DFT results

crystal & functional & valence band discontinuity ΔEv (positive if higher in NaBr) [eV] & conduction band discontinuity ΔEc (positive if higher in NaBr) [eV] \\
\hline
cubic sodium bromide (100)/cubic cesium fluoride (100) interface & r2SCAN+rVV10 with HSE06 band edges & 2.17 & 0.160 \\